Computed values

Within HSE06 on r²SCAN geometries, an H atom (of a hydroxyl; nearest O at 0.963 and 3.31 Å; its O has Zn at 1.96 Å (which has 4 O), Zn at 2.02 Å (4 O), In at 2.52 Å (5 O)) at interstitial H (charge +1; as a hydroxyl; nearest metals Zn at 2.6 Å, Zn at 2.6 Å and In at 3.1 Å) in low-density amorphous InGaZnO4 (4.75 g/cm³) (remark: such values missed their lab check, which had only other elements; a learned potential made the glass) is found to have a C_Q (e²qQ/h) of ²H of 0.313 MHz and a quadrupole asymmetry parameter η of 0.03.